When an In atom (bonded to 7 O; 3.54 Å from the defect) at interstitial H (charge -1; as H on metal; nearest metals Ga at 1.7 Å, In at 1.9 Å, In at 3.0 Å, Ga at 3.0 Å and In at 3.2 Å) in amorphous In-Ga-Zn oxide (In:Ga:Zn = 2:1:2) is calculated with DFT (r2SCAN) (remark: such values missed their lab check, which had only other elements; a learned potential made the glass; usually not the lowest form at this charge), the quadrupole coupling C_Q of ¹¹⁵In is -140 MHz and the field-gradient asymmetry η is 0.81.
We ran DFT (r2SCAN) on an In atom (bonded to 4 O at 2.02 to 2.16 Å) in amorphous In-Zn mixed oxide with a molar In-to-Zn ratio of 1:1 (quenched, defect-free, sample ID 2) (remark: such values missed their lab check, which had only other elements; a learned potential made the glass) and found that its quadrupole coupling C_Q of ¹¹⁵In is 283 MHz and its field-gradient asymmetry η is 0.46.
When an In atom (bonded to 5 O at 2.05 to 2.42 Å) in amorphous InGaZnO<sub>4</sub> (quenched, defect-free, sample ID 6) is calculated with DFT (r2SCAN) (remark: such values missed their lab check, which had only other elements; a learned potential made the glass), the quadrupole coupling C_Q of ¹¹⁵In is 229 MHz and the field-gradient asymmetry η is 0.18.
We ran HSE06 on r2SCAN geometries on an In atom (bonded to 5 O; 2.87 Å from the defect) at interstitial H (charge -1; as H on metal; nearest metals Zn at 1.7 Å, Zn at 1.7 Å, Zn at 2.7 Å, In at 2.9 Å and Zn at 3.0 Å) in amorphous In-Ga-Zn-O (In:Ga:Zn = 1:1:2) (remark: such values missed their lab check, which had only other elements; a learned potential made the glass; usually not the lowest form at this charge) and found that its quadrupole coupling C_Q of ¹¹⁵In is -201 MHz.